DFT results

DFT (r2SCAN) gives Y2NiZnC (space group P4/mmm) a ΔHf of -0.41 eV/atom.

rev-vdW-DF2 predicts that Zr2PdGa (space group P4/mmm) has a ΔHf of -0.61 eV/atom.

rVV10 gives Hf2VS2Se3Te (space group Cm) a ΔHf of -0.95 eV/atom.

DFT (PBEsol) gives RbMgAuTe2 (space group Cmme) a ΔHf of -0.69 eV/atom.

hybrid DFT (HSE06) gives InGa2AlP4 (space group Pm) a ΔHf of -0.50 eV/atom.

DFT (LDA) gives Y3Sc3CuSi2 (space group P-62m) (remark: doubtful: it includes the strain energy of another functional's geometry) a ΔHf of -0.50 eV/atom.

DFT (r2SCAN) gives RuIrO4 (space group Cmmm) a ΔHf of -1.08 eV/atom.

DFT (PBEsol) gives Pb4ZnS4Se (space group R3m) a ΔHf of -0.39 eV/atom.

DFT (LDA) predicts that Na2Hg2TeSe (space group C2/m) (remark: doubtful: it includes the strain energy of another functional's geometry) has a ΔHf of -0.48 eV/atom.

DFT (PBEsol) gives BSiPN4 (space group R3) a ΔHf of -0.95 eV/atom.

DFT (r2SCAN) predicts that Fr5CuO2Se (space group P4/mmm) has a ΔHf of -1.11 eV/atom.

vdW-DF2 predicts that Sc3Zn2Cd (space group P4/mmm) (remark: doubtful: it includes the strain energy of another functional's geometry) has a ΔHf of -0.34 eV/atom.

DFT (r2SCAN) predicts that LiAl2BiO6 (space group R3) has a ΔHf of -2.24 eV/atom.

hybrid DFT (HSE06) predicts that Mg2ScCu (space group P4mm) (remark: doubtful: it includes the strain energy of another functional's geometry) has a ΔHf of -0.12 eV/atom.

hybrid DFT (HSE06) gives Ga2B4As3Sb3 (space group P3m1) a ΔHf of 0.07 eV/atom.

DFT (PBEsol) gives Ba2Mg3O5 (space group Immm) a ΔHf of -2.57 eV/atom.

DFT (PBEsol) predicts that Ca2SeTe (space group R-3m) has a ΔHf of -1.84 eV/atom.

optB86b-vdW predicts that Pt3IrSi2 (space group Cm) (remark: doubtful: it includes the strain energy of another functional's geometry) has a ΔHf of -0.67 eV/atom.

hybrid DFT (HSE06) gives Be2Ge2P3Sb (space group C2) a ΔHf of -0.22 eV/atom.

MACE-MPA-0 (machine-learned potential) gives Sr2PbSnO (space group P4/mmm) a ΔHf of -1.24 eV/atom.

r2SCAN+SOC gives TiTaCN (space group R-3m) a ΔHf of -1.23 eV/atom.

vdW-DF3-opt2 gives AlRu2B2 (space group P4/mbm) a ΔHf of -0.31 eV/atom.

PET-OMat-S (machine-learned potential) predicts that Zn5S3SeTe (space group R3m) has a ΔHf of -0.68 eV/atom.

WC gives RbLiZnF6 (space group P312) a ΔHf of -2.04 eV/atom.

SOGGA predicts that TaCuAl (space group Imma) has a ΔHf of -0.28 eV/atom.

MACE-MPA-0 (machine-learned potential) gives AgCaAsS4 (space group I-4) a ΔHf of -0.55 eV/atom.

PET-MAD-S 1.6 (machine-learned potential) predicts that Y2Ir2Zn (space group Immm) has a ΔHf of -0.85 eV/atom.

hybrid DFT (HSE06) predicts that TiInSi (space group Cmcm) has a ΔHf of -0.26 eV/atom.

PET-OMat-S (machine-learned potential) gives TiCuAl2 (space group P4/mmm) a ΔHf of -0.39 eV/atom.

DFT (LDA) predicts that VWSi2C4 (space group P3m1) (remark: doubtful: it includes the strain energy of another functional's geometry) has a ΔHf of 0.08 eV/atom.

DFT (LDA) gives ZnCd4S2Te3 (space group R3m) a ΔHf of -0.47 eV/atom.

PET-OMat-S (machine-learned potential) predicts that ZrV4W (space group F-43m) has a ΔHf of 0.00 eV/atom.